DFT results

With r²SCAN+rVV10 with independent particles and HSE06's gap, we obtain for orthorhombic Mg2IrH5 (magnesium iridium hydride) (Cmcm) (gap: HSE06, wavelength: 589, thickness: 500) an electronic permittivity by independent particles of 5.91.